Calculated properties

Crystal & Symmetry & Case & Theory & DOS near E$_{F}$ (about ±0.2 eV) [states/eV per atom] & E$_{strained}$ − E$_{unstrained}$ [meV atom⁻¹] & Average in-plane stress (tensile positive) [GPa] \\
\hline
Y2Zr2Rh3 & R-3m & +0.5% biaxial strain in the (0001) plane & r2SCAN & 0.532 & 0.357 & 0.668 \\